DFT results

Crystal, Space group, Method, E_f [eV per atom]
YPt2B2C, I4/mmm, DFT-r2SCAN, -0.7